Simulation summary

Task: estimate the r2SCAN+rVV10 result for Al- and Ta-codoped o-HfO2 (Pca2₁), Al at 3.12% and Ta at 3.12% of the cation sublattice (zero stress, one Hf30AlTaO64 special quasirandom structure (SQS)).
Answer: mean Born charge of aluminum 3.50 e, mean Born charge of hafnium 5.20 e, mean Born charge of tantalum 6.21 e and mean Born charge of oxygen -2.59 e

Q: What does harmonic transition-state theory on optB88-vdW//rev-vdW-DF2 give for the surface reaction Hacac(ads) → acac(ads) + H(ads) on Cu(111) (Hacac: acetylacetone (enol), acac: acetylacetonate) (remark: the same calculation in rev-vdW-DF2 missed its lab check on barriers)?
A: The decadic logarithm of the forward rate coefficient in s⁻¹ at 200 °C is 2.9, the decadic logarithm of the forward rate coefficient in s⁻¹ at 300 °C is 4.6, the decadic logarithm of the forward rate coefficient in s⁻¹ at 400 °C is 5.8, the log₁₀(k_−1/s⁻¹), reverse step, per site with θ = 1 for each reacting adsorbate, T = 300 °C is 5.3 and the common logarithm of the reaction probability per molecule striking the surface from the gas at 300 °C is -5.8.

Task: estimate the ωB97X-D3(BJ) result for the gas-phase reaction Hf(CH3O)3Cp + HOSiH2OSiH2OH → Hf(OSiH2OSiH2OH)(CH3O)3 + CpH (second reactant: a molecular model of a pair of neighbouring silanols; surface modeled: silica) (remark: the new group bends back onto the metal, which a surface may not allow).
Answer: entropy of reaction at 298 K and 1 bar -34.0 J/(mol K) and ZPE correction to ΔH_rxn 1.2 kJ mol⁻¹

Task: estimate the HSE06 + Boltzmann transport with a constant mean free path result for Nb1 Pd1 Si1 (space group Pnma) (r²SCAN meta-GGA geometry, axes labelled c, a, b from longest to shortest) (remark: the same calculation in r2SCAN missed its lab check).
Answer: Hall carrier density at 295 K from the absolute value of the average Hall coefficient 1.86 ×10²² cm⁻³ and μ_Hall/ℓ (T = 295 K, MFP ℓ in nm) 1.76 cm2/V·s

Task: estimate the r2SCAN with HSE06 band edges result for vanadium replacing Ga in beta-Ga2O3 (space group C2/m) (4i Wyckoff site, 6 O neighbours, mean distance 2.00 Å, most favourable growth conditions, Δμ_V = -2.14 eV and Δμ_Ga = -0.69 eV relative to the elemental phases) (remark: not checked against measurements).
Answer: formation energy E_f of the defect with charge +2 for a Fermi level at the top of the valence band -4.06 eV, formation energy E_f of the defect with charge +1 for a Fermi level at the top of the valence band -2.63 eV, formation energy E_f of the defect with charge 0 for a Fermi level at the top of the valence band 0.08 eV, formation energy E_f of the defect with charge -1 for a Fermi level at the top of the valence band 4.75 eV and defect formation energy at mid-gap -0.53 eV

Task: estimate the ωB97M-V/SMD//B3LYP-D4 result for the intermediate in the aqueous cleavage of the Zr-N bond of Zr(OH)3-NHZr(OH)3 (a cluster model of the oxidised surface of a nitride of Zr) by HCl (3 further explicit waters, etchant at 1 mol/L, its parts already together, a path on which the metal first binds the new group; at this point: with the bond whole and a new group other than water on the metal).
Answer: Wiberg bond order between the central Zr and the leaving N 0.48, q_IAO(central Zr) 1.62 e, q_IAO(leaving N) -0.98 e and Wiberg index of the Zr–Cl bond just formed 0.60

Q: What does DD-RSH-CAM give for the Ta_i defect in monoclinic HfO2 (space group P21/c) (remark: a lower state may be missing; spin-orbit coupling matters here, and is left out; less sure for a partly filled d or f shell; an unsure finite-size correction; this method missed its lab check)?
A: The transition level (5+/4+) above E_v is 2.88 eV and the transition level (5+/4+) below E_c is 3.90 eV.

Task: estimate the RPBE//rev-vdW-DF2 result for BH3 adsorbed on Mo(110) precovered with 10.7 F per nm² (1.12 nm² cell) (remark: the same calculation in rev-vdW-DF2 missed its lab check on clean surfaces; the layer rearranges into a higher form than its reference, and a lower one may exist; the layer has a lower arrangement that the search missed).
Answer: binding energy to the surface (negative if bound) -2.08 eV and weakening of adsorption relative to the clean surface (positive if weaker) 0.36 eV